DFT results

the wurtz-kesterite Cu2S4SiZn(010) surface (atoms: as cut) was studied in r²SCAN+rVV10, where its semilocal ionization energy equals 4.77 eV and its E_vac − E_CBM (semilocal DFT) equals 2.61 eV. V_Se⁰ in Bi4Rb2Se7 [P21/m] was studied in r²SCAN+rVV10, where its total magnetic moment change ΔM upon vacancy formation equals 0.00 Bohr magnetons. Sr2Pd [Pnma] was studied in DFT (r2SCAN), where its G equals 10 GPa and its modulus of elasticity equals 26 GPa. Within DFT (r2SCAN), AlCuEr2 [P4/mmm] is found to have a bulk modulus of 75 GPa. Co4Nb2P3 [P-62m] was studied in DFT (r2SCAN), where its bulk modulus equals 245 GPa. Within DFT (r2SCAN), BReTi [P-62m] is found to have a ΔH_f of -0.59 eV per atom. Ho2MoC2 [P42/mnm] was studied in DFT (r2SCAN), where its V/N equals 15.9 Å3/atom. V_N⁰ in CdGeN2 [Pna21] (N-rich chemical potentials) was studied in DFT (r2SCAN), where its defect formation energy equals 2.04 eV. Within DFT (PBEsol), Ta4Ni3 [P6/mmm] is found to have a bulk modulus of 230 GPa. Ag2Pd5Sb [I4/mmm] was studied in DFT (r2SCAN), where its volumetric mass density equals 11.21 g cm⁻³, its decomposition energy ΔE_d (compound minus competing phases) equals 5 meV atom⁻¹, its atomization energy per atom equals 3.85 eV per atom and its DOS at the Fermi level equals 0.42 per eV per atom. Hf15MoO32 [P1] was studied in DFT (r2SCAN), where its bulk modulus equals 212 GPa. Within r²SCANh, Bi8MnIr7O32 [P1] is found to have a theoretical bandgap energy of 0.00 eV. AsO3Pr [P21/m] was studied in hybrid DFT (HSE06) (remark: 4f levels left out), where its theoretical bandgap energy equals 3.93 eV. A neutral Au vacancy in Sm3Au3Sb4 [I-43d] was studied in r²SCAN+rVV10 (remark: 4f moments left out), where its total magnetic moment change ΔM upon vacancy formation equals 0.00 Bohr magnetons. The (116) surface of HoPd2In7 [I4/mmm] was studied in RPBE, where its H adsorption energy (RPBE) equals 0.11 eV. Within DFT (r2SCAN), AlC4Ga8V11 [C2] (NM calculation) is found to have a ΔH_f of -0.40 eV per atom. BK3N2 [P21/c] was studied in hybrid DFT (HSE06), where its theoretical direct band gap equals 2.77 eV. Within DFT (r2SCAN), the C15 Co2Zr(100) surface is found to have a surface energy γ of 2.35 J/m2. Dy6C3S2 [C2/m] was studied in DFT (r2SCAN), where its G equals 67 GPa and its modulus of elasticity equals 163 GPa. F5PdSr [C2/c] was studied in r²SCAN+rVV10, where its ΔH_f equals -2.69 eV per atom. Lu2ZrO5 [Cmcm] was studied in hybrid DFT (HSE06), where its theoretical direct band gap equals 5.93 eV. Within DFT (PBEsol), TeTi7 [Fm-3m] is found to have a volumetric mass density of 5.71 g cm⁻³, a decomposition energy ΔE_d (compound minus competing phases) of 59 meV atom⁻¹ and a DOS at the Fermi level of 1.30 per eV per atom. B4MnTi3 [Pmmm] was studied in DFT (r2SCAN) (remark: the magnetic order is undecided), where its largest site-resolved magnetic moment equals 0.94 Bohr magnetons, its μ_0M_s equals 0.00 T, its magnitude of the spin polarization at the Fermi level equals 0.00 % and its energy of the lowest non-ferromagnetic order relative to the ferromagnetic state equals -4 meV per magnetic atom. Within r²SCAN+rVV10, the defect chalcopyrite CdGa2Te4(101) surface (remark: may be polar) is found to have a surface energy γ of 0.54 J/m2.